Calculated properties

| Formula | Case | Functional | Dipole moment [D] | Mean static electronic polarizability [Å³] |
|---|---|---|---|---|
| gaseous CCl4 | name: carbon tetrachloride | ωB97M-V without VV10//ωB97X-D3(BJ) | 0.00 | 10.4 |